Calculated properties

[MACE-MPA-0 (machine-learned potential)] NiAs-type niobium monosulfide, ε_biax = +1.5% in the (10-10) plane: lowest optical phonon at the zone centre (negative if imaginary) = 108.8 cm⁻¹